DFT results

| formula | system | functional | remark | adsorption energy (negative if bound) [eV] |
|---|---|---|---|---|
| N2H4 on clean Ti(0001) | coverage 0.84 per nm², intact | RPBE | the same calculation in r2SCAN+rVV10 missed its lab check; the slab's magnetism is unchecked; at best metastable, as a reacted form is lower in r2SCAN+rVV10 | -0.82 |